Computed values

monoclinic BaAu2Bi2 [P21/m] | PBEsol | energy of formation: -0.54 eV per atom
rhombohedral Mg3AlGaS6 [R3m] | MACE-MPA-0 (machine-learned potential) | energy of formation: -1.06 eV per atom
tetragonal FeNi4 [I4/m] | optB88-vdW | energy of formation: -0.04 eV per atom
LaTaAs [P4/nmm] | PET-MAD-S 1.6 (machine-learned potential) | energy of formation: -0.86 eV per atom
orthorhombic MgHfZnGa [Pmmm] | r²SCAN+SOC | energy of formation: -0.30 eV per atom
trigonal HgMg3S2Te2 [P3m1] | MACE-MPA-0 (machine-learned potential) | energy of formation: -0.88 eV per atom
cubic Zr2AgGa [Fm-3m] | PET-MAD-S 1.6 (machine-learned potential) | energy of formation: -0.28 eV per atom
monoclinic BaSr3Ag4In4 [Pm] | r2SCAN | energy of formation: -0.42 eV per atom
trigonal KSrRhF6 [P312] | PET-MAD-S 1.6 (machine-learned potential) | energy of formation: -2.89 eV per atom
trigonal TiNbNi2Zn2 [P-3m1] | r2SCAN | energy of formation: -0.29 eV per atom
tetragonal Pt6GaGe [I-42m] | r2SCAN | energy of formation: -0.40 eV per atom
tetragonal CdPbN2 [I-42d] | WC | energy of formation: 0.45 eV per atom
tetragonal Zr2TaRh [P4/mmm] | MS1 | energy of formation: -0.39 eV per atom
orthorhombic LuScSe2BrCl [Pmm2] | r2SCAN (remark: doubtful: it includes the strain energy of another functional's geometry) | energy of formation: -2.15 eV per atom
rhombohedral MgCdTe2 [R3m] | r2SCAN | energy of formation: -0.81 eV per atom
YRuSi [P-6m2] | RPA@r²SCAN | energy of formation: -0.60 eV per atom
trigonal Cs6OTeS [P3m1] | PBEsol | energy of formation: -1.04 eV per atom
orthorhombic AgAsS [Pnma] | TM (remark: doubtful: it includes the strain energy of another functional's geometry) | energy of formation: 0.00 eV per atom
cubic TaMn4Ru [F-43m] | RPA@r²SCAN | energy of formation: -0.12 eV per atom
Hg6S2Te3Se [Cm] | PET-MAD-S 1.6 (machine-learned potential) | energy of formation: -0.19 eV per atom
trigonal CsLiTeCl6 [P312] | LDA | energy of formation: -1.41 eV per atom
monoclinic GaAl4BP6 [Cm] | LDA (remark: doubtful: it includes the strain energy of another functional's geometry) | energy of formation: -0.45 eV per atom
monoclinic Ta2HfSnSe8 [C2/m] | r²SCAN+D3(BJ) | energy of formation: -0.91 eV per atom
cubic Au6BSn2 [Fm-3m] | PBEsol | energy of formation: 0.09 eV per atom